Computed values

Formula; Space group; System; Method; Remark; Result
Ti₄Cu₃Hg; I4/mmm, tetragonal; -; r2SCAN meta-GGA; -; highest phonon frequency at q = 0 for the cell used in the calculation 305.6 1/cm
Mo₂WN₆; C222, orthorhombic; -; DFT (PBEsol); -; calculated band-gap energy 0.49 eV
Au₂HgSnSeTe₃; Cm, monoclinic; -; MACE-MPA-0 (machine-learned potential); -; mean atomic volume 33.2 Å^3/atom
PtNi₃Al₄; Im3̄m, cubic; -; r2SCAN meta-GGA; -; "cell parameter a 5.851 Å; volumetric mass density 7.945 g/cc; avg. NN distance r_NN 2.533 Å"
Mg2SSe; P-4m2; -2.4% uniaxial strain along [001]; DFT (PBEsol); -; calculated direct band gap 2.746 eV
In5N3Sb2; R-3m; -; HISS; -; calculated band-gap energy 0.00 eV
CaPb₄S₅; Immm, orthorhombic; -; HSE06 hybrid DFT; -; calculated band-gap energy 1.31 eV
ordered Ta₀.₅Nb₀.₅CoGe; P4̄m2, tetragonal; -; DD-r2SCANH+SOC; -; calculated band-gap energy 1.54 eV
Zr₃Rh₂PdAl₃; P6̄2m, hexagonal; -; HSE06 hybrid DFT; -; electronic density of states near the Fermi level (within about 0.2 eV) 0.394 states/eV per atom
WGa₂; Cmcm, orthorhombic; -; HSE12s; without LO-TO splitting; highest phonon wavenumber at q = 0 (without LO–TO splitting) 282 1/cm
CsLiSnBr₄Cl₂; C2, monoclinic; -; r2SCAN meta-GGA; -; average electron effective mass 1.05 m_e
Zr3Ga; Pm-3n; on the lattice of Ti3Ga; DFT (PBEsol); -; electronic density of states near the Fermi level (within about 0.2 eV) 0.958 states/eV per atom
YAgS2; P2/m; -; HSE06 hybrid DFT; doubtful: it includes the strain energy of another functional's geometry; enthalpy of formation -1.53 eV/atom
ordered SnCdS₀.₅Se₁.₅; R3m, rhombohedral; -; HSE06 hybrid DFT; -; calculated band-gap energy 0.32 eV
Ca₂Co₃Pt; R3̄m, rhombohedral; -; MACE-MPA-0 (machine-learned potential); -; "Voigt–Reuss–Hill shear modulus 39.60 GPa; Young's modulus (Voigt–Reuss–Hill average) 104.1 GPa; elastic tensor component C11 151.5 GPa; elastic tensor component C12 70.70 GPa; elastic tensor component C13 64.56 GPa; elastic tensor component C33 138.2 GPa"
ZnGeIn₄O₈; R3m, rhombohedral; -; DFT-LDA; -; calculated band-gap energy 0.00 eV